DFT results

HSE06 run on missing O atom with N added, near the boundary of amorphous Al2O3 on amorphous InGa3Zn2O8, 0.4 angstroms inside the Al2O3 (amorphous) from interface 2 (remark: one site in one model; one charge is only metastable; includes a wider rearrangement of the stack; this method missed its lab check) finished: E(+1/0) − E_V, with E_V of amorphous InGa3Zn2O8 = 3.54 eV
TASK run on an O vacancy with added N near the interface of amorphous HfO2 on amorphous InGa3Zn2O8, 0.1 Å into the amorphous HfO2 from interface 2 (remark: one site in one model; a metastable level in HSE06; the glass itself may hold the carrier; includes a wider rearrangement of the stack; its depth differs with its charge; the same calculation in HSE06 missed its lab check) finished: E(+4/+3) − E_V, with E_V of amorphous InGa3Zn2O8 = 0.81 eV